First-principles data

zincite (ZnO), (Ag_Zn–Li_Zn) defect complex, charge 0, spin 1, about Cs symmetry, nucleus: O with 3 Zn at 2.01 to 2.02 Å and 1 Ag at 2.10 Å, 2.1 Å from the atom with the most spin / HSE06 / principal ¹⁷O hyperfine value (smallest in size): 4.52 MHz / principal ¹⁷O hyperfine value (middle in size): 8.41 MHz / principal ¹⁷O hyperfine value (largest in size): -86.9 MHz / core-polarization part of the isotropic ¹⁷O hyperfine coupling: 28.5 MHz
amorphous SiO2 with 4.1 OH/nm², band of the Mo-Cl stretch of Cl bonded to Mo (one mode per cell) at the reacting site before the step O-H* + (O)2MoCl3* → (O)3MoCl2* + HCl (earlier: MoCl5 binds at O-H and loses Cl as HCl, then the grafted group loses Cl as HCl to another O-H), 1.5 nm² cell / r²SCAN+rVV10 (remark: such values missed their lab check in r2SCAN+rVV10; one small patch, and a learned potential made the glass; noisy force constants; less sure, as it couples to atoms that were held) / harmonic wavenumber: 427 cm-1 / harmonic wavenumber with D in place of H: 428 cm-1